CaLaNi₂Sb₂ (#194) / r²SCAN / plasma frequency 3.24 eV / rms electron group velocity at EF 4.56 ×10⁵ m/s / interconnect figure of merit ρλ 23.7 ×10⁻¹⁶ Ω m² / ħω_p,min 1.26 eV / ħω_p (max) 3.86 eV / resistivity × MFP along the best axis 17.7 ×10⁻¹⁶ Ω m²
Sr₂CuO₂IBr (#107) / r2SCAN+rVV10 / ΔE_hull 3 meV per atom / cohesive energy 4.50 eV/atom / calculated density 5.34 g/cm3 / formation energy with SOC -2.113 eV/atom
C10H10N2O8S2Zn (P-1) / r2SCAN+rVV10 / energy separation between the two highest valence bands 0.00 eV
MgIn₅Sn₄ (#123) / r²SCAN / DOS at the Fermi level (SOC included) 0.48 per eV per atom
Sr₃In₃Al₂ (#63) / r²SCAN / B0 40 GPa
K₄BiPu₃Se₈ (#166) / r2SCAN+rVV10 / magnitude of the Pu spin magnetic moment with spin-orbit coupling 4.67 μB / net spin magnetic moment including spin–orbit interaction 14.56 μB per formula unit
CaPd₄Sn₁₂ (#204) / r²SCAN / real dielectric function ε1(633 nm) -8.9 / imaginary relative permittivity (2nk) at 633 nm 30
CH4O2N2 (P212121) / r2SCAN+rVV10 / me* 2.60 m0
BaAg₂AlS₄ (#23) / r²SCAN / distance between the nearest aluminum and sulfur atoms 2.26 angstrom / distance between the nearest silver and sulfur atoms 2.47 angstrom / distance between the nearest barium and sulfur atoms 3.22 angstrom
CaNiSn (#12) / r²SCAN / computed E_gap with SO coupling 0.00 eV
LiHgNpO₅ (#15) / r2SCAN + SOC / spin splitting ΔEVB 0.00 meV / linear spin-splitting coefficient for holes 0.00 eV Å / spin splitting of the conduction band 0.00 meV / conduction-band spin-splitting coefficient α 0.00 eV Å
RbNaAgCl₃ (#11) / r2SCAN+rVV10 / distance between the nearest silver and chlorine atoms 2.54 angstrom / distance between the nearest sodium and chlorine atoms 2.69 angstrom / distance between the nearest rubidium and chlorine atoms 3.19 angstrom
Cs2AmCl8 (C2/m) / r2SCAN+rVV10 / E_f -1.82 eV/atom
Ba₂LuTcO₆ (#225) / r²SCAN / magnetization M 0.20 μB/atom
Pr₃RuO₇ (#38) / r²SCAN / total magnetization excluding 4f moments 0.00 μB per formula unit
RhPd2Zn3 (P4/mmm) / r²SCAN / mean ε2 over 800–2500 nm (interband only, no Drude term) 25
HfTiInN (#164) / r²SCAN / lightness (L*) 79 / color coordinate a* -1 / CIE b* 3 / chroma in the CIE L*a*b* colour space 3
Ca₂NiPdN (#123) / r²SCAN / real dielectric function ε1(633 nm) 3.3 / imaginary relative permittivity (2nk) at 633 nm 16
SrIn₂ (#194) / r²SCAN / reflectivity at 450 nm 64 % / reflectivity at 550 nm 68 % / reflectivity at 633 nm 71 % / reflectivity at 650 nm 71 %
Rh₂ZnGe (#225) / r²SCAN / lightness (L*) 76 / color coordinate a* -5 / CIE b* 0.00 / chroma in the CIE L*a*b* colour space 5
Li₃Tl₃CdBr₈ (#166) / r2SCAN+rVV10 shifted to the HSE06 gap / no(589 nm) 2.07 / refractive index along the c axis at 589 nm 2.19
LiAgZn2F8 (Cmmm) / r²SCAN / distance between the nearest silver and fluorine atoms 1.97 angstrom / distance between the nearest zinc and fluorine atoms 1.98 angstrom / distance between the nearest lithium and fluorine atoms 2.01 angstrom
Cs₂AsS₅ (#2) / r2SCAN+rVV10 shifted to the HSE06 gap / E_onset (direct absorption, α = 1/μm) 3.02 eV / computed absorption onset relative to the band gap 0.17 eV / E_onset (direct absorption, α = 10/μm) 3.32 eV / direct-transition absorption coefficient α(589 nm) 0.00 per μm / ideal solar cell efficiency for a 0.5 μm thick absorber with direct absorption only 4.1 %
La₅Ir₂Ag₂ (#64) / r²SCAN / atomic volume 27.9 Å³/atom